Calculated properties

Task: estimate the r²SCAN result for a neutral Al-on-Ta antisite in Hf4Ta2Al3C3 [C2/c] (supercell of 24 atoms).
Answer: density of states within about 0.4 eV of the Fermi level 0.328 states/eV per atom

Task: estimate the r²SCAN result for an I-on-Se substitution in ordered Cd0.25Hg0.75Se [I-42m] (on 1 of 16 sublattice sites).
Answer: substitution energy 0.15 eV

Q: What does AM05 give for YURh4B4C2 [Cmmm]?
A: The density of states within about 0.4 eV of the Fermi level is 0.728 states/eV per atom, the spin polarisation near the Fermi level is 53.20 % and the largest spin moment on one atom is 1.452 μB.

Task: estimate the PBEsol result for FeNiB [Pmma].
Answer: density of states within about 0.4 eV of the Fermi level 0.837 states/eV per atom, spin polarisation near the Fermi level -43.94 % and largest spin moment on one atom 1.999 μB

Q: What does HSE06 give for a neutral C vacancy in Sc8C3NS3 [R-3m] (supercell of 30 atoms)?
A: The density of states within about 0.4 eV of the Fermi level is 0.300 states/eV per atom.

Q: What does r²SCAN give for the (010) surface of Y6BiSe5 [C2/m] (12.3 Å film)?
A: The computed band gap is 0.00 eV.

Task: estimate the HSE06 result for a (100)-oriented surface of Pb7S5Se2 [P-1] (t_film = 8.2 Å).
Answer: computed smallest direct gap 1.759 eV

Q: What does r²SCAN give for a Ga-on-Al substitution (site 2 of 4) in In2Al4As5Sb [P3m1] (on 1 of 16 sublattice sites)?
A: The lattice constant a is 4.161 Å, the lattice constant c is 20.60 Å, the mean distance from the doped site to its 4 nearest neighbours is 2.507 Å and the change in volume per atom is 0.018 %.

Q: What does HSE06 give for a neutral Np-on-Na antisite in Na4NpO5 [I4/m] (supercell of 30 atoms) (remark: doubtful: the run may have ended in a false, metastable or unconverged electronic or spin state)?
A: The computed widest gap near the Fermi level is 2.063 eV, the computed gap between filled and empty levels is 2.063 eV and the largest spin moment on one atom is 3.002 μB.

Q: What does r²SCAN give for a (100)-oriented surface of SrMg2PtSi [I4mm] (t_film = 8.8 Å)?
A: The work function is 3.40 eV.

Q: What does r²SCAN give for a (110)-oriented surface of VRh3Ga2 [P4/mmm] (t_film = 4.0 Å)?
A: The work function is 4.65 eV.

Q: What does rev-vdW-DF2 give for Sn4PtS3Se7 [Cm] (remark: doubtful: differences from other cells or methods may come from unequal k-meshes, smearings or other settings)?
A: The mean electron mass is 0.66 electron masses.